Simulation summary

According to GGA-PBEsol, CrVO4-type AlPO₄ has a shear modulus (Hill average) of 96.15 GPa, a Young's modulus (Hill average) of 230.4 GPa, a Poisson's ratio (Hill average) of 0.198, a longitudinal speed of sound in a polycrystal of 8.571 km/s and a transverse speed of sound in a polycrystal of 5.259 km/s. As measured, AlPO4 (berlinite, P3121) has a shear modulus of 33 GPa (298 K, isotropic average, constant electric field). As measured, AlPO4 (α-quartz type, P3121) has a Poisson's ratio of 0.09 (298 K, Hill average from single-crystal constants, ultrasonic pulse), a longitudinal speed of sound of 5.29 km/s (298 K, Hill average from single-crystal constants, ultrasonic pulse) and a transverse speed of sound of 3.55 km/s (298 K, Hill average from single-crystal constants, ultrasonic pulse). At the PET-OMat-S+D3(BJ) (machine-learned potential) level, Na₂AgRhCl₆ (R3) (remark: doubtful: it relaxed to a cell whose proportions differ from the given one's by over 8%) shows a shear modulus (Hill average) of 8.19 GPa, a Young's modulus (Hill average) of 21.95 GPa, an elastic constant C11 of 42.11 GPa, an elastic constant C12 of 26.20 GPa, an elastic constant C13 of 13.21 GPa and an elastic constant C33 of 27.09 GPa.